DFT results

[r2SCAN+rVV10] clean RuAl(110), W atom (in C4O4W; bonded to 4 C, and to 2 Ru and Al of the surface) of reacted W(CO)6 (split into C4O4W (on Al and Ru) and 2 × CO (on Ru)), coverage 1.00 per nm² (remark: other products may be lower): shortest W–C bond length = 1.90 Å, length of the longest tungsten–carbon bond = 2.16 Å, shortest W(adsorbate)–Ru(surface) bond length = 2.69 Å, max. W-Ru bond length (adsorbate-substrate) = 2.92 Å, r(W_ads–Al_surf) = 2.75 Å, height above the topmost non-hydrogen atom of the adsorbate-free surface = 2.3 Å